Task: estimate the PBE+D3(BJ) result for γ-GaSe (R3m) (under -1% of biaxial strain in the (0001) plane).
Answer: unit cell dimension a 3.742 Å and c 23.95 Å
Experimentally, unstrained GaSe (hexagonal, c = 23.86 polytype, R3m) has a = 3.74, c = 23.86 Å.

Task: estimate the DFT (PBEsol) result for quartz-type germanium dioxide.
Answer: unit cell dimension a 4.987 Å and c 5.719 Å
As measured, it has a = 4.97, c = 5.65 Å (low-quartz structure, hexagonal).